First-principles data

Formula  Symmetry  System  Functional  Remark  Result
CaZrCo4Si4  C2/m  (010) slab, 3.8 Å film  DFT-PBEsol  -  γ_surf 2.3 J m⁻²
Ta2Nb2C3N  P3m1  -  DFT-PBEsol  doubtful: the cell and its end members may not have kept one structure  alloy formation enthalpy from the P-6m2 parent compounds TaNbN2 and TaNbC2 -15.03 meV per atom
B20 MnSi  P2_13  (001) slab, 4.5 Å film  DFT (LDA)  -  DOS within ~0.2 eV of EF 0.686 states/eV per atom; spin polarization near the Fermi level -30.88 %; largest local spin magnetic moment μ_spin 2.795 Bohr magnetons
MoSeTe  P-3m1  ultrathin sheet, 1 layer  PBE+D3(BJ)  doubtful  CBM effective mass 0.61 m_e
hexagonal HfB2  -  vanadium atom occupying a Hf lattice site, 1 in 8  optB88-vdW  -  DOS within ~0.4 eV of EF 0.170 states/eV per atom
La2ScTl9  P-3m1  -  LAK  -  DOS within ~0.4 eV of EF 0.517 states/eV per atom
ScInGa2Se6  P-3m1  neutral In interstitial, 40-atom cell  DFT-PBE  -  largest displacement magnitude among host-lattice atoms 3.760 Å
CdHgZnTe3  -  (010)-cut slab, about 9 Å thick ({100} on the underlying tetragonal axes)  DFT-PBEsol  -  conduction band minimum below the vacuum level 4.0 eV